Calculated properties

Au migration by the vacancy mechanism in MoSi2 in I4/mmm (on Si's site, paired with a vacancy of Si) was studied in r2SCAN, where its QTAIM charge of Au in the ground-state configuration equals -0.87 e, its magnetic moment of Au in the lowest-energy state equals 0.0 μB, its relaxation volume Ω<sub>rel</sub> of the lowest-energy state equals 5.2 Å3, its shortest Au-Si distance in the lowest-energy state equals 2.50 Å and its shortest Au-Mo distance in the lowest-energy state equals 2.65 Å.

the transition state of the gas-phase reaction Ru(cyclo[CHCHCHCHN])(EtCp) + SiH(NH2)3 → RuH(cyclo[CHCHCHCHN]) + Si(NH2)3(cyclo[C(CH2CH3)CHCHCHCH]) (singlet path; second reactant: a molecular model of a hydride on nitride; surface modeled: silicon nitride) was studied in ωB97X-D3(BJ) (remark: another of the model's groups binds in the highest saddle, which may lie too low), where its distance between the Si and C atoms of the bond being made equals 2.33 Å and its Mayer bond order of the incipient Si···C bond equals 0.52.

Within r2SCAN, the Σ7 (111) twist grain boundary in rock-salt MgO is found to have a site-to-nucleus distance of the largest interstitial site of 1.88 Å.

Within r2SCAN+rVV10, the reaction Si-O + H2 → Si-H + H-O of one molecule with one Si-O bond in SiO<sub>2</sub> glass with six Si atoms per OH group (represented by Si<sub>36</sub>O<sub>75</sub>H<sub>6</sub>) (attack at the Si of one SiO4 unit, 1.63 Å bond picked for low final-state energy, leaving O shared by 2 Si with a bridging angle of 125°) (remark: this method missed its lab check on reaction energies; the glass is a bond-switching model) is found to have a ΔE<sub>rxn</sub> (vs. free molecule + empty glass, negative = favourable) of 0.58 eV.